Computed values

Zn2NI (Pnma, #62) / r2SCAN+rVV10 / ρ_calc: 5.78 g/cm^3 / energy relative to competing phases: -60 meV/atom / cohesive energy Ec: 2.76 eV/atom